Compound	Symmetry	System	Theory	Result
strontium osmium hydride Sr2OsH6	Fm-3m	-	DFT (r2SCAN)	ω_max(Γ) of the simulation cell 1910 cm⁻¹
Na2MnSnS4	I-4	+2% biaxial strain in the (001) plane	DFT (r2SCAN)	ω_max(Γ) of the simulation cell 354.0 cm⁻¹; highest spin magnetic moment among all atomic sites 4.335 Bohr magnetons; strain-induced change in total energy 1.201 meV per atom; average in-plane stress (tensile positive) 0.406 GPa
Sr3CdIn6O12Te	R3m	-	DFT (r2SCAN)	ω_max(Γ) of the simulation cell 674.8 cm⁻¹; mixing enthalpy with respect to I-43m Sr4In6O12Te and I-43m Cd4In6O12Te -2.756 meV per atom
ZnPbSn2SeTe3	Amm2	-	DFT (r2SCAN)	ω_max(Γ) of the simulation cell 156.1 cm⁻¹; mixing enthalpy with respect to Amm2 Pb3ZnSeTe3 and Amm2 Sn3ZnSeTe3 -3.956 meV per atom
NbMoV4 intermetallic	I-4m2	-	PET-OMat-S (machine-learned potential)	ω_max(Γ) of the simulation cell 397.4 cm⁻¹; mixing enthalpy with respect to Fd-3m NbV2 and Fd-3m MoV2 -24.87 meV per atom
Ca3Na3AsSb2	P-62m	-	hybrid DFT (HSE06)	ω_max(Γ) of the simulation cell 228.8 cm⁻¹
Hf2Al intermetallic	Amm2	-	PET-OMat-S (machine-learned potential)	ω_max(Γ) of the simulation cell 301.1 cm⁻¹
La3ScO6	R-3	-	DFT-PBEsol	ω_max(Γ) of the simulation cell 557.4 cm⁻¹